{"compound": "simple cubic BaBiO3", "system": "at 2 GPa", "method": "OFR2", "theoretical energy gap [eV]": 0.00}
{"compound": "Ta2V2C3", "space_group": "No. 160", "method": "revTPSS", "remark": "doubtful: it includes the strain energy of another functional's geometry", "heat of formation [eV/atom]": -0.56}
{"compound": "Cu4ZnHgGe2S2Se6", "space_group": "Cm", "method": "r2SCAN", "V/N [Å^3/atom]": 21.6}
{"compound": "Pt2SbN3", "space_group": "P21", "method": "r2SCAN", "V/N [Å^3/atom]": 14.8}
{"compound": "CsRbH2", "space_group": "No. 123", "method": "PBEsol", "conduction-band effective mass [m0]": 0.38}
{"compound": "V3MoC4", "space_group": "No. 74", "method": "N12", "remark": "doubtful: it includes the strain energy of another functional's geometry", "energy per atom referenced to the P4/mmm atomic arrangement [meV per atom]": -7.426}
{"compound": "La2InO2", "space_group": "No. 139", "method": "r2SCAN", "DOS within ~0.2 eV of EF [states/eV per atom]": 0.934}
{"compound": "CaEu2Al6Ge6", "space_group": "No. 162", "system": "-4.5% biaxial strain in the (0001) plane, other dimensions held", "method": "PBEsol", "net magnetization [μ_B/atom]": 0.92}
{"compound": "orthorhombic perovskite KNbO3", "system": "at 7.5 GPa", "method": "PBEsol", "conduction-band effective mass [m0]": 0.41}
{"compound": "Fe3GaCd2", "space_group": "No. 123", "method": "HSE06", "remark": "doubtful: it includes the strain energy of another functional's geometry", "heat of formation [eV/atom]": 0.19}
{"compound": "C22F14", "space_group": "No. 14", "method": "r²SCAN+D3(BJ)", "mh* (harmonic average over directions) [m0]": 2.031}
{"compound": "Au2Ag2Sn3", "space_group": "No. 38", "method": "PBEsol", "volumetric mass density [g/cm3]": 10.74, "average distance from each atom to its closest neighbor [Å]": 2.821, "lattice parameter a [Å]": 4.127, "b lattice parameter [Å]": 4.185, "c [Å]": 17.30, "avg. NN distance at the Au site (10 neighbors) [Å]": 2.917}
{"compound": "Cr3Si-type Mo3Al", "method": "MGGAC", "remark": "doubtful: the average over energy may be far from the value at the Fermi level itself, and can even change the other way", "DOS within ~0.2 eV of EF [states/eV per atom]": 0.453}
{"compound": "C10H4As2S2", "space_group": "No. 14", "method": "HSE06+D3(BJ)", "conduction-band effective mass [m0]": 2.42}
{"compound": "Pd8Pb2Bi", "space_group": "No. 12", "method": "vdW-DF3-opt2", "remark": "doubtful: it includes the strain energy of another functional's geometry", "heat of formation [eV/atom]": -0.21}
{"compound": "Mn2Pt3Al", "space_group": "P4mm", "method": "mBEEF", "remark": "doubtful: it includes the strain energy of another functional's geometry", "heat of formation [eV/atom]": -0.65}
{"compound": "RuCo2NiAl4", "space_group": "No. 123", "system": "-2.4% biaxial strain in the (100) plane", "method": "PBEsol", "c [Å]": 2.838, "volumetric mass density [g/cm3]": 6.871, "average distance from each atom to its closest neighbor [Å]": 2.468, "shortest center-to-vertex distance in the Al coordination polyhedron [Å]": 2.462, "d_max from Al to its first coordination shell [Å]": 2.487, "lattice strain Δd/d0 of the (100) planes [%]": 2.456}
{"compound": "KBr3", "space_group": "No. 166", "method": "MACE-MPA-0 (machine-learned potential)", "V/N [Å^3/atom]": 49.0}
{"compound": "AlGaN2", "space_group": "No. 156", "method": "GW (G0W0 from LDA)", "theoretical energy gap [eV]": 4.36}
{"compound": "RhSbS", "space_group": "No. 31", "system": "+1.5% uniaxial strain along [100]", "method": "HSE06", "theoretical min. direct gap [eV]": 1.599}
{"compound": "RbMgAgTe2", "space_group": "No. 119", "method": "HSE06", "V/N [Å^3/atom]": 32.6}
{"compound": "Ag2SiSe3", "space_group": "No. 36", "method": "SCAN", "heat of formation [eV/atom]": -0.28}
{"compound": "Ca2NiN2", "space_group": "I4/mmm", "system": "+1.2% shear strain between [001] and [110]", "method": "PET-OMat-S (machine-learned potential)", "E(ε) − E(0) [meV per atom]": 0.226, "shear component of the stress tensor [GPa]": 0.373}
{"compound": "ScIn5B2N8", "space_group": "No. 156", "method": "r2SCAN", "V/N [Å^3/atom]": 13.3}
{"compound": "C4H12I4N2", "space_group": "P-1", "method": "HLE17", "theoretical min. direct gap [eV]": 2.119}
{"compound": "Ta6Zr6PdPt3", "space_group": "No. 146", "method": "PBEsol", "DOS within ~0.4 eV of EF [states/eV per atom]": 0.713}
{"compound": "TaCo4Cu", "space_group": "F-43m", "method": "LDA", "remark": "doubtful", "net magnetization [μ_B/atom]": 0.20}
{"compound": "Bi2SbSe4", "space_group": "No. 74", "method": "PBEsol", "incompressibility [GPa]": 46}
{"compound": "MgScNO", "space_group": "No. 57", "method": "mBJ", "theoretical min. direct gap [eV]": 2.558}
{"compound": "AlB2-type TaB2", "space_group": "No. 191", "expt.": "a = 3.088, c = 3.226 Å (hexagonal), density 12.58 g/cm³", "method": "PBEsol", "lattice parameter a [Å]": 3.089, "c [Å]": 3.287, "volumetric mass density [g/cm3]": 12.39, "average distance from each atom to its closest neighbor [Å]": 1.997}
{"compound": "Ca2YO3", "space_group": "P-3m1", "method": "r²SCAN+D3(BJ)-ATM", "V/N [Å^3/atom]": 13.6}
{"compound": "V4Mo3Ru2", "space_group": "No. 164", "method": "PET-OMAD-S (machine-learned potential)", "C44 [GPa]": 116.0, "Hill-averaged Poisson ratio": 0.313, "longitudinal wave velocity of the polycrystalline aggregate [km s⁻¹]": 6.364, "speed of sound (shear waves, polycrystal) [km s⁻¹]": 3.319, "Debye temperature from elastic constants [K]": 461.6}